formula & space group & case & theory & result \\
\hline
ScSbI6 & - & two-dimensional crystal & HSE06 & ionization potential 6.51 eV \\
copper zinc oxide (CuZn3O4) & Cm & - & MACE-MPA-0 (machine-learned potential) & shear modulus (Hill average) 30.50 GPa; Young's modulus (Hill average) 84.53 GPa; Poisson's ratio (Hill average) 0.386; longitudinal speed of sound in a polycrystal 5.484 km/s; transverse speed of sound in a polycrystal 2.364 km/s; elastic Debye temperature 344.4 K \\